Ga<sub>3</sub>Sb<sub>2</sub>As (Cmc2<sub>1</sub>)
functional: r2SCAN+rVV10
heat of formation: -0.26 eV atom⁻¹

Ru3P2 (P-3m1)
functional: r2SCAN meta-GGA
heat of formation: -0.56 eV atom⁻¹

CsKV<sub>2</sub>S<sub>6</sub> (P1)
functional: r2SCAN meta-GGA
heat of formation: -1.14 eV atom⁻¹

Ga<sub>2</sub>SnSiS<sub>6</sub> (P1)
functional: r2SCAN+rVV10
heat of formation: -0.72 eV atom⁻¹

PtCd3 (P4/mmm)
functional: r2SCAN meta-GGA
heat of formation: -0.23 eV atom⁻¹

AlB2-type CrB2 (P6/mmm)
functional: r2SCAN meta-GGA
heat of formation: -0.35 eV atom⁻¹
expt.: formation enthalpy = -30 kcal/mol, or -0.434 eV/atom (298 K)

BaPdAs (P6<sub>3</sub>/mmc)
functional: r2SCAN meta-GGA
heat of formation: -1.07 eV atom⁻¹

LiZr<sub>2</sub>N<sub>3</sub> (Immm)
functional: r2SCAN meta-GGA
heat of formation: -1.70 eV atom⁻¹